Simulation summary

According to DD-RSH-CAM, interstitial Mo in MgZn3Se4 (P-43m) (an ordered alloy) has a shortest Mo–Se bond length, q = +3 of 2.68 Å, a shortest Mo–Se bond length, q = +2 of 2.70 Å, a shortest Mo–Zn bond length, q = +1 of 2.64 Å and a shortest Mo–Zn bond length, q = 0 of 2.61 Å.